[r2SCAN+rVV10] CaNdAlO4 (space group P4/nmm): modulus of rigidity (G) = 103 GPa, Young's modulus of elasticity = 258 GPa
[r²SCAN] MnNi3H (space group P63/mmc): formation enthalpy = -0.14 eV atom⁻¹
[r²SCAN] Fe2Co4GaSi (space group I41/amd): formation enthalpy = -0.36 eV atom⁻¹
[r²SCAN] Na3MoO3N (space group Pmn21): net spin moment = 0.00 μB per atom
[RPBE] FeNiSi (space group P63/mmc), compare: mixture: GGA-RPBE atomic volume = 11.55 Å3/atom, RPBE enthalpy of formation ΔH_f at 0 K = -0.361 eV atom⁻¹, highest RPBE on-site magnetic moment = 2.17 μB
[the Bethe-Salpeter equation (on r2SCAN's bands)] RbBF4 (space group P4/n), gap: HSE06: lowest singlet exciton binding energy from the Bethe–Salpeter equation = 1.893 eV, first bright exciton energy above S_1 = 529 meV, total oscillator strength per unit volume of the lowest-energy bright exciton = 2.99 per nm³, polarization-maximized oscillator strength of the lowest bright excitonic transition = 9.0 per nm³, ΔE_ST = 185.5 meV
[HSE] Ga3Al2SbAs4 (space group C2): computed electronic band gap = 1.72 eV
[r²SCAN] NbVO4 (space group P212121): density = 5.03 g/cc, formation energy with respect to competing phases = 35 meV/atom, E_coh = 6.53 eV atom⁻¹